Simulation summary

Hf$_{2}$Ir$_{4}$MgZr [R$\bar{3}$m] by DFT-r2SCAN => formation energy from the elements -0.9 eV atom⁻¹
Ag$_{2}$Cr$_{2}$S$_{6}$Ti [P$\bar{3}$1m] by DFT-r2SCAN => ⟨μ$_{spin}$(Cr)⟩ including induced moments 3 μB
MgRhSc [Pnma] by DFT-r2SCAN => unscreened intraband plasma energy 3.90 eV, minimum unscreened plasma energy over polarizations 3.71 eV, lowest plasmon excitation energy 11.71 eV, −ε′/ε″ (633 nm) 0.23, opaque-surface solar absorptance α$_{sol}$ 39 %, luminous transmittance of a 10 nm thick film 25 %
Sc4InSnC2 [P-6m2] by DFT-r2SCAN => 450 nm reflectance 39 %, 550 nm reflectance 51 %, 633 nm reflectance 54 %, 650 nm reflectance 55 %
LiCaUS4 [Imma] by r²SCAN+rVV10 shifted to the HSE06 gap => n$_{a}$(589 nm) 2.21, refractive index n along [010] at λ = 589 nm 2.44, index of refraction for c-polarized light (589 nm) 2.46
MgSO3 [R-3] by DFT-r2SCAN => density of states effective mass for electrons 11 m₀, N$_{c}$ at 300 K 9.4e+20 cm^-3, energy offset of the second conduction band from the first 0.38 eV, hole effective mass 5.7 m₀, hole density-of-states effective mass 10 m₀, effective density of states in the valence band at 300 K 8.1e+20 cm^-3
B$_{2}$IrTi$_{2}$ [P4/mbm] by DFT-r2SCAN => unscreened intraband plasma energy 4.29 eV, minimum unscreened plasma energy over polarizations 3.03 eV, lowest plasmon excitation energy 14.07 eV, opaque-surface solar absorptance α$_{sol}$ 44 %, luminous transmittance of a 10 nm thick film 24 %, bandwidth of hyperbolic dispersion 0.00 eV
TiTaZn2 [P4/mmm] by DFT-r2SCAN => reflectance dip wavelength 420 nm, reflectivity at the dip 48 %